DFT results

When amorphous ZrO2 on monolayer WS2 is calculated with dielectric-dependent PBE0 (remark: a learned potential made the glass; this method failed its lab check), the calculated insulator band gap is 5.448 eV.